Calculated properties

Al2BP3 (Imm2, No. 44) by PBEsol => cell length a 3.584 Å, cell length b 10.94 Å, lattice parameter c 5.248 Å, ρ 2.546 g/cm^3, mean nearest-neighbour distance 2.113 Å